DFT results

Cu3VTe3S (space group R3m) by r²SCAN -> max. phonon frequency 429 cm^-1, maximum longitudinal phonon frequency at the Gamma point 425 cm^-1, phonon band center 167 cm^-1, Debye temperature from the mean lattice vibrational frequency 321 K, largest phonon DOS gap 102 cm^-1, zero-point energy 31.1 meV per atom
ZnSnAsP (space group Cc, monoclinic) by r²SCAN -> phonon free energy at 50 K 34 meV per atom, phonon free energy at 100 K 30 meV per atom, phonon free energy at 200 K 12 meV per atom, phonon free energy at 298 K -17 meV per atom, phonon free energy at 600 K -148 meV per atom, phonon free energy at 1000 K -380 meV per atom
Li<sub>3</sub>Sr<sub>2</sub>C<sub>6</sub>O<sub>6</sub>N<sub>6</sub>F (space group P6<sub>3</sub>/m, hexagonal) by r²SCAN (remark: without LO-TO splitting) -> highest Γ-point phonon frequency 1588 cm^-1
Fe<sub>2</sub>InSnO<sub>6</sub> (space group P1, triclinic), at 300 K by r2SCAN+U -> lattice thermal conductivity 8.3 W/m·K, isotope-pure lattice thermal conductivity (LTC) 8.3 W/m·K, lattice thermal conductivity of a polycrystal with 100 nm grains 4.9 W/m·K, lattice heat diffusivity 2.9 mm²/s, constant-volume heat capacity 2.83 MJ/(m³ K), heat-capacity-weighted phonon–phonon linewidth in per cent of frequency 2.1
CsCoScSe3 (space group Cmcm), at 300 K by r2SCAN+rVV10 -> median group velocity v<sub>g</sub> of the heat carriers in the direction of maximum thermal conductivity 1.4 km/s, τ<sub>median</sub> of heat carriers along the axis of largest κ 7.9 ps
Ga3AlO6 (space group R-3), at 600 K by r²SCAN -> κ<sub>ph</sub> ∥ a 5.6 W/m·K, lattice thermal conductivity along the b axis 5.6 W/m·K, lattice thermal conductivity along the c axis 6.8 W/m·K
C<sub>24</sub>H<sub>20</sub>BRb (rubidium tetraphenylborate) (space group I-42m, tetragonal) by r2SCAN and r2SCAN+rVV10 -> highest linear electro-optical (Pockels) coefficient 0.46 pm/V, largest EO figure of merit n³r 2.05 pm/V, highest n³r normalized by the relative permittivity in the field direction 0.69 pm/V
K<sub>2</sub>PtC<sub>2</sub> (space group P-3m1, trigonal), at 300 K by r²SCAN -> lattice thermal conductivity along the a axis within a single 100 nm grain 1.6 W/m·K, phonon thermal conductivity in the b direction inside one 100 nm grain 1.6 W/m·K, grain-interior phonon thermal conductivity parallel to c at 100 nm grain size 16 W/m·K
ordered Cd<sub>0.5</sub>Zn<sub>0.5</sub>Te (space group P-4m2, tetragonal) by r²SCAN -> bandgap temperature coefficient dE_g/dT at 300 K -0.34 meV/K, band gap ZPR -44 meV, vibrational correction to the energy gap at 300 K including zero-point motion -122 meV, change in band gap from 0 to 300 K -78 meV, ⟨ε<sub>∞</sub>⟩ 7.70
Cu<sub>2</sub>Al<sub>2</sub>TeS<sub>3</sub> (space group C2, monoclinic) by r²SCAN -> pressure coefficient of the highest-frequency mode 8.3 cm-1/GPa, −d ln ω<sub>max</sub>/d ln V 1.50, lowest mode gamma of vibrations at 50 cm-1 or higher -0.4, K<sub>0</sub> 77 GPa
WO<sub>3</sub> (tungsten trioxide) (space group Pbcm, orthorhombic), hole transport by HSE06 with spin–orbit coupling -> peak τ-scaled power factor σS²/τ at 300 K 28 ×10¹⁰ W/(m K² s), peak τ-scaled power factor σS²/τ at 600 K 59 ×10¹⁰ W/(m K² s), peak τ-scaled power factor σS²/τ at 900 K 85 ×10¹⁰ W/(m K² s)
NiAlCrO<sub>4</sub> (space group P4<sub>1</sub>22, tetragonal) by r2SCAN+U -> 1D u<sub>rms</sub>(Ni) at 298 K 0.060 Å, 1D u<sub>rms</sub>(Al) at 298 K 0.057 Å, 1D u<sub>rms</sub>(Cr) at 298 K 0.053 Å, 1D u<sub>rms</sub>(O) at 298 K 0.064 Å